Computed values

SrFe2OS2 (Pmmn); r²SCAN shifted to the HSE06 gap; refractive index at 589 nm (along a) 2.90; refractive index at 589 nm (along b) 2.51; refractive index at 589 nm (along c) 2.72
NaC₂O₂ (P2₁/c); r²SCAN shifted to the HSE06 gap; refractive index at 589 nm (at 23° from a) 1.54; refractive index at 589 nm (along b) 1.92; refractive index at 589 nm (at 24° from c) 1.98
Tl₃Rb₃GeO₈ (R3̄m); r²SCAN shifted to the HSE06 gap; refractive index at 589 nm (across c) 2.17; refractive index at 589 nm (along c) 1.98
TaCrCa₂O₆ (P2₁/m); r²SCAN+U shifted to the HSE06 gap; refractive index at 589 nm (along b) 2.11; refractive index at 589 nm (at 28° from a) 2.15; refractive index at 589 nm (at 28° from c) 2.16
FeH₆P₃O₁₂ (R3̄c); r²SCAN+U shifted to the HSE06 gap; refractive index at 589 nm (across c) 1.54; refractive index at 589 nm (along c) 1.55
ThFr₂F₆ (P6̄2m); r²SCAN shifted to the HSE06 gap+SOC; refractive index at 589 nm (across c) 1.60; refractive index at 589 nm (along c) 1.62
C8H18N2S (P-1); r²SCAN+rVV10 shifted to the HSE06 gap; refractive index at 589 nm (at 30° from a) 1.58; refractive index at 589 nm (at 39° from c) 1.63; refractive index at 589 nm (at 40° from b) 1.88
NiCu₂O₄ (C2/m); r²SCAN+U shifted to the HSE06 gap; refractive index at 589 nm (nearly perpendicular to the bc plane) 2.77; refractive index at 589 nm (along b) 3.78; refractive index at 589 nm (at 9° from c) 4.01
C₁₅H₁₂CdN₄O₄ (P1̄); r²SCAN+rVV10 shifted to the HSE06 gap; refractive index at 589 nm (at 20° from a) 1.70; refractive index at 589 nm (at 32° from b) 1.82; refractive index at 589 nm (at 60° from c) 1.88
BaTeS₃ (Pna2₁); r²SCAN+rVV10 shifted to the HSE06 gap; refractive index at 589 nm (along a) 2.99; refractive index at 589 nm (along b) 3.04; refractive index at 589 nm (along c) 3.31
Ba4InTaO8 (Cmmm); r²SCAN shifted to the HSE06 gap; refractive index at 589 nm (along a) 2.00; refractive index at 589 nm (along b) 2.04; refractive index at 589 nm (along c) 2.00
PdSO4 (C2/c); r²SCAN shifted to the HSE06 gap; refractive index at 589 nm (along b) 1.88; refractive index at 589 nm (at 33° from a) 1.88; refractive index at 589 nm (at 24° from c) 2.03